Calculations on CaY2Se2S2 (P2/m) with r2SCAN+rVV10 yield a number of electrons in occupied 4d states per Y atom of 1.8, a number of electrons in occupied 4p states per Se atom of 4.9, a barycentre of the filled part of the Se 4p band referenced to the valence band edge Ev of -1.87 eV, a number of electrons in occupied 3p states per S atom of 4.9 and a barycentre of the filled part of the S 3p band referenced to the valence band edge Ev of -1.63 eV. With r2SCAN+rVV10, we obtain for monoclinic C8H11N9O5 (P2_1/m, #11) a number of electrons in occupied 2p states per C atom of 2.4, a barycentre of the filled part of the C 2p band referenced to the valence band edge Ev of -5.08 eV, a number of electrons in occupied 1s states per H atom of 0.6, a barycentre of the filled part of the H 1s band referenced to the valence band edge Ev of -5.17 eV, a number of electrons in occupied 2p states per O atom of 4.6 and a barycentre of the filled part of the O 2p band referenced to the valence band edge Ev of -3.08 eV. Calculations on monoclinic Au6ZnSb (C2/m, #12) with r2SCAN yield a number of electrons in occupied 5p states per Sb atom of 3.5 and an occupied Sb 5p band center relative to the Fermi level of -4.25 eV. With r2SCAN+rVV10, we obtain for rhombohedral ThOBr (R-3m, #166) a number of electrons in occupied 6d states per Th atom of 1.7, a barycentre of the filled part of the Th 6d band referenced to the valence band edge Ev of -4.81 eV, a number of electrons in occupied 5f states per Th atom of 0.7, a barycentre of the filled part of the Th 5f band referenced to the valence band edge Ev of -3.25 eV, a number of electrons in occupied 2p states per O atom of 4.6 and a barycentre of the filled part of the O 2p band referenced to the valence band edge Ev of -6.24 eV. Calculations on rhombohedral K3Na3GeI8 (R-3m, #166) with r2SCAN+rVV10 yield a number of electrons in occupied 3p states per K atom of 6.0, a barycentre of the filled part of the K 3p band referenced to the valence band edge Ev of -12.96 eV, a number of electrons in occupied 4s states per Ge atom of 2.0, a barycentre of the filled part of the Ge 4s band referenced to the valence band edge Ev of -6.17 eV, a number of electrons in occupied 4p states per Ge atom of 1.8 and a number of electrons in occupied 5p states per I atom of 5.6. Calculations on monoclinic Mn4O7F (Cc, #9) with r2SCAN+U yield a number of electrons in occupied 3d states per Mn atom of 4.8, a barycentre of the filled part of the Mn 3d band referenced to the valence band edge Ev of -4.50 eV, a number of electrons in occupied 2p states per O atom of 4.9, a barycentre of the filled part of the O 2p band referenced to the valence band edge Ev of -3.69 eV, a number of electrons in occupied 2p states per F atom of 5.6 and a barycentre of the filled part of the F 2p band referenced to the valence band edge Ev of -5.90 eV. With r2SCAN, we obtain for rhombohedral LaScAu4Zn2 (R-3m, #166) a number of electrons in occupied 5d states per Au atom of 9.6, an occupied Au 5d band center relative to the Fermi level of -5.00 eV, a number of electrons in occupied 3d states per Zn atom of 10 and an occupied Zn 3d band center relative to the Fermi level of -7.57 eV. With r2SCAN+rVV10, we obtain for Na2BiAsSe4 (P2/m) a number of electrons in occupied 6s states per Bi atom of 2.0, a barycentre of the filled part of the Bi 6s band referenced to the valence band edge Ev of -9.87 eV, a number of electrons in occupied 6p states per Bi atom of 2.3, a number of electrons in occupied 4s states per As atom of 2.0, a barycentre of the filled part of the As 4s band referenced to the valence band edge Ev of -9.88 eV and a number of electrons in occupied 4p states per As atom of 2.6. Calculations on trigonal Ba3InTe2O9 (P-3m1, #164) with r2SCAN yield a number of electrons in occupied 5p states per Ba atom of 5.9, an occupied Ba 5p band center relative to the Fermi level of -13.30 eV, a number of electrons in occupied 5s states per In atom of 0.6, an occupied In 5s band center relative to the Fermi level of -6.96 eV, a number of electrons in occupied 5p states per In atom of 0.7 and an occupied In 5p band center relative to the Fermi level of -5.75 eV. Calculations on monoclinic Ba2B6O9(OH)4 (P2_1, #4) with r2SCAN yield a number of electrons in occupied 2p states per O atom of 5.0 and a barycentre of the filled part of the O 2p band referenced to the valence band edge Ev of -3.14 eV. With r2SCAN, we obtain for Sc2MnPd9 (P4/mmm) a number of electrons in occupied 3d states per Sc atom of 1.7, an occupied Sc 3d band center relative to the Fermi level of -2.63 eV, a number of electrons in occupied 3d states per Mn atom of 5.4, an occupied Mn 3d band center relative to the Fermi level of -2.99 eV, a number of electrons in occupied 4d states per Pd atom of 9.4 and an occupied Pd 4d band center relative to the Fermi level of -2.72 eV. With r2SCAN, we obtain for Ca8MgAg2 (Immm) a number of electrons in occupied 4d states per Ag atom of 9.9 and an occupied Ag 4d band center relative to the Fermi level of -5.20 eV.